{"formula": "As4Mg", "sg": "No. 92", "case": "temperature: 300, bands: hse06, carriers: holes, doping: 19", "xc": "strained cells' stresses (r2SCAN)", "longitudinal modulus, as AMSET was given it [GPa]": 90}
{"formula": "BaLuO6TiY", "sg": "No. 7", "xc": "r2SCAN with the gap of HSE06, with independent particles", "highest principal long-wave refractive index": 2.10, "energy of the single oscillator that stands for its dispersion [eV]": 8.9}
{"formula": "Cs2Rb8Cr11Te16", "sg": "Cm", "case": "(010) surface", "xc": "r²SCAN", "surface energy [J/m2]": 0.12}
{"formula": "As10HgSi5Zn4", "sg": "No. 1", "xc": "r2SCANh", "electronic permittivity": 10.82, "lowest optical vibration at Γ [cm⁻¹]": 39, "highest vibration at Γ, with the longitudinal shift [cm⁻¹]": 416}
{"formula": "HgAs2", "sg": "P41212", "case": "temperature: 300", "xc": "Boltzmann equation in r2SCAN", "mean lattice thermal conductivity at 300 K by the Boltzmann equation in r2SCAN [W/(m K)]": 0.56, "lattice thermal conductivity in its worst direction at 300 K by the Boltzmann equation in r2SCAN [W/(m K)]": 0.53, "ratio of the best direction's lattice thermal conductivity to the worst's at 300 K by the Boltzmann equation in r2SCAN": 1.18, "mean width of the phonons, as a share of their frequency, at 300 K by the Boltzmann equation in r2SCAN [%]": 4.62, "share of the lattice thermal conductivity that is tunnelling between modes at 300 K by the Boltzmann equation in r2SCAN [%]": 17.49}
{"formula": "Pd3SeTa4W", "sg": "No. 129", "xc": "a calculation of the electrons' pair interaction (RPA screening on LDA's bands, with Morel-Anderson retardation)", "Coulomb repulsion μ* for phonons of 25 meV": 0.08}
{"formula": "ErOI", "sg": "P4/ncc", "xc": "HSE06", "remark": "4f levels left out", "calculated least direct gap [eV]": 4.47}
{"formula": "wurtzite ZnS", "sg": "P63mc", "xc": "HSE06", "calculated least direct gap [eV]": 3.50, "measured": "band gap = 3.91 eV (2H, 2 K, gap at Gamma)"}
{"formula": "Rh3InBi2", "sg": "P-6m2", "xc": "rev-vdW-DF2", "volume [Å³/atom]": 20.8}
{"formula": "Ca2FeO6Os", "sg": "No. 14", "case": "gap: own, wavelength: 589, thickness: 50", "xc": "r2SCAN with independent particles and r2SCANh's gap", "spread of the onset of absorption between polarisations [eV]": 0.04, "absorption coefficient at 589 nm [per μm]": 0.00, "limiting solar efficiency of a film 50 nm thick [%]": 13.3, "electronic permittivity by independent particles": 6.51}
{"formula": "AlInMgS4", "sg": "No. 74", "xc": "r²SCAN", "shear modulus [GPa]": 40, "Young's modulus [GPa]": 103}
{"formula": "GeKSb", "sg": "No. 186", "xc": "HSE06", "calculated band gap [eV]": 0.81}
{"formula": "Cs2CuVTe3S", "sg": "P-1", "xc": "r²SCAN", "shear modulus [GPa]": 6, "Young's modulus [GPa]": 16}
{"formula": "ScSe2Tb", "sg": "No. 166", "xc": "r²SCAN", "volume [Å³/atom]": 22.2}
{"formula": "B2Ni2Ta", "sg": "No. 139", "case": "(103)-oriented surface", "xc": "r²SCAN", "surface energy [J/m2]": 2.85}
{"formula": "Cr2NbN3", "sg": "P63/mmc", "xc": "r²SCAN", "magnetic moment [μB/atom]": 0.00}
{"formula": "BaO2SSn", "sg": "No. 123", "xc": "r2SCAN+rVV10", "volume [Å³/atom]": 17.6}
{"formula": "BC2P", "sg": "I-42d", "xc": "an optimally tuned hybrid", "calculated band gap [eV]": 2.69}
{"formula": "wurtzite GaN", "case": "temperature: 300", "xc": "r²SCAN", "lattice thermal conductivity along c at 300 K by the Boltzmann equation in r2SCAN [W/(m K)]": 232.21, "measured": "thermal conductivity = 200 W/(m K) (along c)"}
{"formula": "STe4Zn5", "sg": "No. 44", "case": "(010)-oriented surface", "xc": "r2SCAN+rVV10", "surface energy [J/m2]": 0.43}
{"formula": "LiLuN3Ta", "sg": "No. 5", "xc": "HSE06", "volume [Å³/atom]": 11.5}
{"formula": "Ge2O6Ti", "sg": "No. 136", "case": "wavelength: 589", "xc": "HSE06", "refractive index at 589 nm on HSE06's bands": 2.11, "birefringence at 589 nm on HSE06's bands": 0.137}
{"formula": "BiCaPt", "sg": "No. 216", "xc": "r²SCAN", "contrast of the reflectance between polarisations at 633 nm [points]": 0, "redness a* less yellowness b*": 16}
{"formula": "AuIr9Sb10Sc2Zr8", "sg": "No. 8", "case": "(010)-oriented surface", "xc": "r2SCAN+rVV10", "ionization potential [eV]": 4.18}